Computed values

1. In4Se3S in Cm, sheet, 1 layer: HSE06@PBE (remark: doubtful) electron affinity χ 4.08 eV
2. rhombohedral antimony triselenide, sheet, 2 layers: PBE+D3(BJ) electron affinity χ 4.89 eV [measured: Sb2Se3 (Pnma): electron affinity 4.15 eV]
3. (110)-oriented beta-silicon carbide surface, 9.2 Å film, hydrogen-capped: r2SCAN meta-GGA electron affinity χ 2.83 eV
4. (0001)-oriented phenacite-type germanium nitride surface, 4.7 Å film: HSE06@PBE electron affinity χ 5.68 eV
5. (100)-oriented Cs3BrI2 surface in Cmmm, 12.6 Å film: PW91 electron affinity χ 1.48 eV
6. Hf2TiS3Se3 in Cm, sheet, 1 layer: DFT-LDA electron affinity χ 5.65 eV
7. (100)-oriented ordered Hf0.5Ti0.5O2 surface in I-4m2, 5.8 Å film: GGA-PBE electron affinity χ 3.98 eV
8. MnBi2Te4, sheet: PBEsol+U electron affinity χ 4.10 eV
9. MoW2S3Te3, sheet: HSE06@PBE (remark: doubtful) electron affinity χ 4.29 eV
10. (100)-oriented AgO4I surface in I-42m, 10.4 Å film: HSE06 hybrid DFT electron affinity χ 6.03 eV
11. (11-20)-oriented α-germanium telluride surface, 12.5 Å film: optB88-vdW electron affinity χ 4.03 eV [measured: GeTe (R3m): electron affinity 4.2 eV (2e+20 carriers per cm³, from Al-Al2O3-GeTe junction, tunnelling)]
12. (100)-oriented ordered Sn0.5Ge0.5O2 surface in Cmmm, 13.1 Å film: RPBE electron affinity χ 7.11 eV